DFT results

Formula, Space group, Functional, Bulk modulus K [GPa], experiment
BiNaS2, Fd-3m, r²SCAN, 47, -
BaZr4Re3Bi, P4/nmm, PBEsol, 68, -
trirutile-type Al2O6Te, -, r²SCAN, 228, -
C2MoN2NbZr4, Pmma, r²SCAN, 232, -
Al4NdO24Sr7Ta4, P-43m, r²SCAN, 191, -
Ag3TaTe2Se2, F-43m, r2SCAN+rVV10, 23, -
Cr3SiTe3, P6_3/m, r²SCAN, 44, -
CoIr3W2, P2_1/m, r²SCAN, 326, -
O7Pd2Y2, Fd-3m, r2SCAN+rVV10, 205, -
Ca3SiO5, P4/nmm, r²SCAN, 116, -
Si2Tc, I4/mmm, r²SCAN, 224, -
C8InNb16PbSi6, P-6m2, r²SCAN, 197, -
AgCuAl2O4, R-3m, r2SCAN+rVV10, 185, -
AlCoLa, P4/nmm, r²SCAN, 52, -
B4FeO7, Fdd2, r2SCAN+U, 233, -
KZr4N5, R-3m, r2SCAN+rVV10, 175, -
CMn2, I4_1/amd, r²SCAN, 108, -
O8Sr5Y2, Cmcm, r2SCAN+rVV10, 107, -
CaCu2HfO4, Pnnm, r²SCAN, 129, -
ReSi10W4, I4/mmm, r²SCAN, 236, -
Rh3Ge2, P-3m1, r²SCAN, 193, -
ZnAlTaO5, Cc, r²SCAN, 167, -
Ba4Sc3TcO12, Im-3m, r²SCAN, 138, -
Nb3O6Sr, P6_3/mcm, r²SCAN, 132, -
Ca3IrN, Pnma, r²SCAN, 69, -
SSn, P2/c, r2SCAN+rVV10, 27, SSn (gamma): bulk modulus 86 GPa
F6NiZn, R-3, r2SCAN+rVV10, 57, -
CdMg8Ni3Sb3Te6, P3m1, r²SCAN, 61, -
CaMoO24Y12Zr2, P-1, r²SCAN, 145, -
In7Ga5O18, Cm, r²SCAN, 148, -
AgAlSe4Zn2, I-42m, r²SCAN, 63, -
AlLaNi, Pnma, r²SCAN, 78, -